SevenNet-l3i5 (machine-learned potential) predicts that ordered Zr0.8Hf0.2N (R-3m) has a formation energy of -1.7 eV per atom.

GGA-PBE predicts that AgCoRu2 (Pmmm) has a formation energy of 0.5 eV per atom.

PET-OMAD-S (machine-learned potential) predicts that ordered Al0.5Ga0.5N (P3m1) has a formation energy of -1.0 eV per atom.

PBE+U predicts that Gd3Zn4Ge4 (Immm) has a formation energy of -0.5 eV per atom.

GGA-PBEsol predicts that Mo5Ge3 (P63/mcm) has a formation energy of -0.1 eV per atom.

GGA-PBEsol gives MoTi4CAs4 (P3m1) a formation energy of -0.6 eV per atom.

SevenNet-0 (machine-learned potential) gives Ba3O2Se (P-3m1) a formation energy of -2.3 eV per atom.

r²SCAN gives In3Y2Cd3 (P-6m2) (remark: doubtful: it includes the strain energy of another functional's geometry) a formation energy of -0.1 eV per atom.

PW91 gives AuNiCu4Ga4 (P4mm) a formation energy of 0.0 eV per atom.

PET-OMAD-S (machine-learned potential) predicts that Cu3TaSe4 (copper tantalum selenide) (P-43m) has a formation energy of -0.5 eV per atom.

GGA-PBE gives NiVGe (Pnma) a formation energy of -0.3 eV per atom.

GGA-PBE gives InGa2Sb3 (Imm2) a formation energy of -0.2 eV per atom.

MACE-MPA-0 (machine-learned potential) gives vacancy-ordered double perovskite cesium tin(IV) iodide a formation energy of -1.1 eV per atom.

MACE-MPA-0 (machine-learned potential) predicts that Ni4Ir4Ge3Si5 (Pm) has a formation energy of -0.5 eV per atom.

SevenNet-l3i5+D3(BJ) (machine-learned potential) gives SnMgO2 (Pmm2) a formation energy of -1.8 eV per atom.

GGA-PBE predicts that BiCd2AsS6 (P-31m) (P-31m order with 33% unlike pairs) has a formation energy of -0.2 eV per atom.